Simulation summary

| formula | space group | system | method | remark | result |
|---|---|---|---|---|---|
| cobalt metal | P6_3/mmc | molybdenum solute on a cobalt site at an edge ⟨a⟩ dislocation on the basal plane, b = 1/3⟨11-20⟩, ξ ∥ ⟨1-100⟩, gliding on (0001), periodic images of the defect 8.7 Å apart along the line | RPBE | - | Mo nearest-neighbour distance in bulk 2.54 angstrom; Lowdin charge of Mo, bulk -0.11 e; m_Hirshfeld(Mo) in the bulk 0.67 μB |
| excess Mo atom in non-crystalline HfSiO4 | - | total cell charge +3, mean over cells of the lowest-energy site | r2SCAN | this method missed its lab check; a learned potential made the glass | minimum interatomic distance to Mo 2.01 angstrom |
| excess Mo atom in non-crystalline Nb2O5 | - | total cell charge +4, mean over cells of the lowest-energy site | r2SCAN | this method missed its lab check; a learned potential made the glass; charge or spin leaves the guest in some cells | minimum interatomic distance to Mo 1.71 angstrom |
| single Mo impurity in porous organosilicate glass (SiCOH) with methyl groups numbering two-thirds of the Si atoms | - | total cell charge +2, mean over cells of the lowest-energy site | r2SCAN | this method missed its lab check; the glass is a bond-switching model | minimum interatomic distance to Mo 2.16 angstrom |
| Si | Fd-3m | interstitial Mo at the Frank partial of interstitial type, Burgers vector 1/3⟨111⟩, line along ⟨110⟩, fault plane (111), core structure: 5/7 ring, with every atom fourfold, one defect per 15.4 Å of line | r2SCAN | - | distance between Mo and its closest neighboring atom at the core, charge 0 2.3 angstrom; Löwdin atomic charge of Mo at the dislocation core (defect charge state 0) 0.17 e; lowest-energy site to core center distance (q = 0) 0.9 angstrom; excess Voronoi volume, in the undecorated dislocation core, of the lowest-energy site for defect charge 0 1.5 % |
| excess Mo atom in non-crystalline Si4O5N2 | - | total cell charge 0, mean over cells of the lowest-energy site | r2SCAN | this method missed its lab check; a learned potential made the glass | minimum interatomic distance to Mo 2.09 angstrom |
| an extra Mo atom in amorphous La2O3 | - | charge +5, mean over cells' lowest sites | r2SCAN | this method missed its lab check; a learned potential made the glass | minimum interatomic distance to Mo 1.87 angstrom |
| excess Mo atom in non-crystalline HfAl2O5 | - | total cell charge 0, mean over cells of the lowest-energy site | r2SCAN | this method missed its lab check; a learned potential made the glass | minimum interatomic distance to Mo 2.11 angstrom |
| extra molybdenum atom in fluorosilicate glass (SiOF) with F content of 7% | - | total cell charge 0, mean over cells of the lowest-energy site | r2SCAN | this method missed its lab check; the glass is a bond-switching model | minimum interatomic distance to Mo 1.97 angstrom |
| excess Mo atom in non-crystalline Al2O3 | - | total cell charge +2, mean over cells of the lowest-energy site | r2SCAN | this method missed its lab check; a learned potential made the glass | minimum interatomic distance to Mo 2.10 angstrom |
| single Mo impurity in phosphosilicate glass at 1 P : 8 Si | - | total cell charge +1, mean over cells of the lowest-energy site | r2SCAN | this method missed its lab check; the glass is a bond-switching model | minimum interatomic distance to Mo 1.91 angstrom |
| copper | Fm-3m | substitutional Mo (Cu site) at the 1/2⟨110⟩ dislocation of 60° character, b = 1/2⟨110⟩, line direction ⟨110⟩, slip plane (111), defect spacing of 7.6 Å along the line | PBEsol | - | Mo nearest-neighbour distance in bulk 2.54 angstrom; Lowdin charge of Mo, bulk -0.56 e |
| interstitial Mo solute atom in hydrogen-containing amorphous silicon nitride (SiN:H, 20% H) | - | total cell charge +1, mean over cells of the lowest-energy site | r2SCAN | this method missed its lab check; the glass is a bond-switching model | minimum interatomic distance to Mo 1.71 angstrom |